Computed values

formula  case  theory  remark  result
non-crystalline Ga$_2$O$_3$  Ga atom (neighbours O at 1.89, 1.91, 1.91, 1.96 and 2.05 Å; nearest metal Ga at 2.86 Å; 2.16 Å from the defect) at an O vacancy (charge +2; the missing O was bonded to 4 Ga; nearest metals Ga at 2.1 Å, Ga at 2.2 Å, Ga at 2.3 Å, Ga at 2.5 Å and Ga at 3.4 Å)  DFT (r2SCAN)  such values missed their lab check; a learned potential made the glass  C_Q(⁷¹Ga) 15.0 MHz; quadrupole asymmetry parameter η 0.49
amorphous GaZnO_x (Ga/Zn = 1/1)  Ga atom (bonded to 4 O at 1.83 to 1.88 Å) (the highest in coupling of 3 such), defect-free, melt-quenched sample 6  HSE06 on r2SCAN geometries  such values missed their lab check; a learned potential made the glass  C_Q(⁷¹Ga) 11.3 MHz